vacant O site in amorphous In–Ga–Zn oxide (In:Ga:Zn = 5:1:3) / DD-PBE0 (remark: a learned potential made the glass; may be too deep; leaves out levels buried in the valence band; some of its traps are shallow in r2SCAN, and may ionise in a larger cell) / scatter (standard deviation) over sites of the occupied Kohn-Sham defect level, q = 0 0.38 eV
rock salt magnesium monoxide, As substitutional on O, neutral, 1 unpaired electron / HSE06 hybrid DFT / on-site spring constant k_min of arsenic in the most compliant direction 18.5 eV/Å² / middle eigenvalue of the on-site force-constant matrix of As 22.6 eV/Å² / on-site IFC of As (stiffest axis) 22.6 eV/Å²
Cu substituting for Si at the Σ19 (331)[1-10] symmetric tilt grain boundary in diamond-cubic Si, charge 0, one solute atom per 0.97 nm² / HSE06 hybrid DFT (remark: not checked against measurements; its electronic state is unsure) / minimum segregation energy over all sites, relative to a substitutional site in bulk Si (negative if bound) -0.51 eV
CH3 adsorbed on the Ru(10-11) surface / rev-vdW-DF2 / minimum adsorbate–surface C–Ru distance 2.25 Å / longest intra-adsorbate C-H bond length 1.13 Å